Calculations on the reaction W-O + HCl → W-Cl + H-O of one molecule with one W-O bond in WO₃ (amorphous) (typical-bond average, N = 3) with r2SCAN+rVV10 (remark: this method missed its lab check on reaction energies; a learned potential made the glass; its cells are open ones, with large voids; the search is unsure in glasses with a metal; at some sites the attacked bond doesn't fully break) yield a net reaction energy E_rxn (reference: molecule in vacuum and empty glass matrix, negative values favorable) of -0.13 eV.
Calculations on the reaction Al(C2H5)(EtCp)* → Al(EtCp)* + C2H5* on Al-terminated NiAl(100) with optB88-vdW//rev-vdW-DF2 (remark: this method puts whole depositions too far uphill; an adsorbate's ring lies on the surface, and has nearly left its metal) yield a reaction energy with each species adsorbed separately of -0.39 eV.
With RPBE//rev-vdW-DF2, we obtain for *CHCHCHCCHCH + *O → *CHCHCCHCHC + *OH on Rh(100) (remark: not checked against measurements) a reaction energy with each species adsorbed separately of -0.26 eV.
With RPBE//rev-vdW-DF2, we obtain for the reaction CH2N* → HCN* + H* on Al/Ru-terminated RuAl(110) (remark: not checked against measurements) a reaction energy with each species adsorbed separately of -0.22 eV.
Calculations on the bond-breaking step HCOOH* → HCOO* + hydrogen adatom on molybdenum (110) with a preadsorbed (CH₃)₃CN density of 2.9 nm⁻² (1.75 nm² surface supercell) with rev-vdW-DF2 (remark: not checked against measurements) yield a reaction energy with each species adsorbed separately of -1.45 eV.
Calculations on splitting of chemisorbed SiF₂N(CH₃)₂ into adsorbed SiFN(CH₃)₂ and a fluorine adatom on Si-terminated Mo₅Si₃(110) with RPBE//rev-vdW-DF2 (remark: not checked against measurements) yield a reaction energy with each species adsorbed separately of 0.14 eV.
Calculations on the etch step Br2(g) → 2 Br (each on 1 Ga) (Br2 breaking its Br-Br bond) on adsorbate-free GaSb(110) (1.58 nm² supercell) with r2SCAN+rVV10 (remark: not checked against measurements) yield a product energy relative to the separated reactants of -2.88 eV.
Calculations on the dissociation of adsorbed SiF₃N(CH₃)₂ into adsorbed N(CH₃)₂ and SiF₃ on Ni/Si-terminated NiSi(010) (lattice parameters b < a < c) with optB88-vdW//rev-vdW-DF2 (remark: not checked against measurements) yield a reaction energy with each species adsorbed separately of -0.69 eV.
Calculations on the reaction Al(EtCp)Cl2* → AlCl2* + (EtCp)* on Al-terminated Ni2Al3(10-11) with r2SCAN+rVV10//rev-vdW-DF2 (remark: this method puts whole depositions too far uphill) yield a reaction energy with each species adsorbed separately of -0.20 eV.
With RPBE//r2SCAN+rVV10, we obtain for the ligand transfer F* + BCl3 → Cl* + BFCl2, which hands Cl to a top Ga atom (originally bonded to 5 F; already with 2 Cl in place of as many F) on GaF3(01-12) at its fivefold site (2.01 nm² cell) (remark: not checked against measurements; other bonds change too) a reaction energy from the separated reactants to the separated products of 0.18 eV, a ΔE_rxn (separated reactants → adsorbed products, before desorption) of 0.38 eV and a product desorption energy of -0.20 eV.
Calculations on the reaction cyclo[CH2CH2CH2CHCHCH]* → chd* + H* on Si/Ti-terminated Ti5Si3(0001) (chd: 1,3-cyclohexadiene) with r2SCAN+rVV10//rev-vdW-DF2 (remark: not checked against measurements; run without spin, with rev-vdW-DF2's change with spin added; the program warned about an electronic state) yield a reaction energy with each species adsorbed separately of -1.15 eV.
With RPBE//r2SCAN+rVV10, we obtain for the etch step HCl(g) → Cl (on 3 Ni) + H (on 3 Ni) (HCl breaking its H-Cl bond) on Ni(111) at zero adsorbate coverage (surface unit cell of 0.83 nm²) (remark: not checked against measurements) a reaction energy relative to the separated reactants of -1.07 eV.
Calculations on the elementary step CH₃OH* → CH₃* + OH* on the Ru(0001) surface precovered by acetylacetonate (2.5 per nm²) (1.59 nm² cell, acac: acetylacetonate) with rev-vdW-DF2 (remark: not checked against measurements) yield a reaction energy with each species adsorbed separately of -0.99 eV.
With r2SCAN+rVV10, we obtain for the reaction Ta-N-H* + Si2Cl6 → Ta-N-Si(SiCl3)Cl2* + HCl (next cycle's ligand exchange; following N-H* + TaCl5 → N-TaCl4* + HCl and then N-TaCl4* + NH3 → N-TaCl3(NH2)* + HCl and then N-TaCl3(NH2)* + NH3 → N-TaCl2(NH2)2* + HCl and then N-TaCl2(NH2)2* + NH3 → N-TaCl(NH2)3* + HCl and then N-TaCl(NH2)3* + NH3 → N-Ta(NH2)4* + HCl; the grafted Ta is bonded to one NH of the surface; SiCl3 = trichlorosilyl) on β-phase Si₃N₄(0001) at coverages of 6.0 NH₂ nm⁻² and 6.0 NH nm⁻² (1.50 nm² surface cell) (remark: not checked against measurements; other bonds change too) a reaction energy from separated reactants to separated products of -0.43 eV, an energy of the adsorbed products relative to the separated reactants, prior to desorption of -1.51 eV and a desorption energy of the gas-phase product of 1.08 eV.
With rev-vdW-DF2, we obtain for H loss from adsorbed SiH₄ to give SiH₃* and H* on the Co/Si termination of CoSi(100) after preadsorption of 3.4 CH₂CHCH₂/nm² (1.17 nm² surface supercell) (remark: not checked against measurements; the layer rearranges into a higher form than its reference, and a lower one may exist; it may split as it lands) a reaction energy with each species adsorbed separately of -0.25 eV.
With rev-vdW-DF2 on r2SCAN+rVV10 geometries, we obtain for the reaction Mg-O + HCl → Mg-Cl + H-O of one molecule with one Mg-O bond in MgSiO₃ (amorphous) (at one 1.88 Å Mg–O bond chosen for a low-energy product, with the attacked Mg bonded to 4 O and the leaving O bonded to 1 Si and 2 Mg at 118° and 119° to the bond) (remark: the same calculation in r2SCAN+rVV10 missed its lab check on reaction energies; a learned potential made the glass; other bonds change too; the search is unsure in glasses with a metal; the molecule splits at another bond first; the attacked bond doesn't fully break) a net reaction energy E_rxn (reference: molecule in vacuum and empty glass matrix, negative values favorable) of -1.65 eV.
With r2SCAN+rVV10//rev-vdW-DF2, we obtain for Si₃H₈_ad → SiH₃SiH₂_ad + SiH₃_ad on Ni-precovered NiSi₂(111) (Si-term., 15.6 Ni_ad/nm²) (1.15 nm² surface supercell) (remark: not checked against measurements; an adsorbate has partly split; it may split as it lands) a reaction energy with each species adsorbed separately of -1.32 eV.
Calculations on the reaction Ir(CH2CHCHCH2)(Cp)* → Ir(Cp)* + CH2CHCHCH2* on Ir(100) with r2SCAN+rVV10//rev-vdW-DF2 (remark: this method puts whole depositions too far uphill) yield a reaction energy with each species adsorbed separately of -4.58 eV.
Calculations on the reaction Pt(MeCp)Me3 → Pt(MeCp)Me2* + Me* (dissociative adsorption) on W(110) surface, no adsorbates or surface termination groups (surface cell area 1.13 nm²) with r2SCAN+rVV10 (remark: not checked against measurements) yield a reaction energy from separated reactants to product of -5.88 eV.
With RPBE//r2SCAN+rVV10, we obtain for the reaction O-H* + O-Sn(OMe)3* → (O)2Sn(OMe)2* + MeOH (later ligand exchange; following O-H* + Sn(OMe)4 → O-Sn(OMe)3* + MeOH; the grafted Sn is bonded to one O and one OH of the surface) on amorphous SiO2 with 4.1 OH per nm² (1.45 nm² cell) (remark: not checked against measurements; one patch of a glass that a learned potential made) a ΔE_rxn (to separated products) of 0.21 eV, a ΔE_rxn,sep at the best site found of 0.23 eV, a reaction energy excluding product desorption of 0.09 eV and a desorption energy of the gas-phase product of 0.12 eV.
Calculations on the reaction SiH3Cl* → SiH2Cl* + H* on Si-terminated CoSi2(111) precovered with 0.7 iPr-dad per nm² (1.49 nm² cell, iPr-dad: 1,4-diisopropyl-1,4-diazabutadiene) with RPBE//rev-vdW-DF2 (remark: not checked against measurements) yield a reaction energy with each species adsorbed separately of -0.87 eV.
Calculations on the decomposition of adsorbed SiH₂N(C(CH₃)(NCH₃))(CH₃) to adsorbed N,N'-dimethylacetamidinate and adsorbed SiH₂ over Co(0001) (Me-amd: N,N'-dimethylacetamidinate) with RPBE//rev-vdW-DF2 (remark: not checked against measurements) yield a reaction energy with each species adsorbed separately of 0.05 eV.
Calculations on the reaction SnCl4(g) → SnCl3* + Cl* (dissociative adsorption) at two top atoms that face each other across a trough (bare Si and bare Si) on otherwise H-terminated Si(110) (surface cell area 1.25 nm²) with r2SCAN+rVV10 (remark: not checked against measurements) yield a reaction energy from separated reactants to product of -3.12 eV.
With optB88-vdW//rev-vdW-DF2, we obtain for the reaction CHCC* → CCC* + H* on Al-terminated D023-ZrAl₃(110) (remark: not checked against measurements) a reaction energy with each species adsorbed separately of -0.27 eV.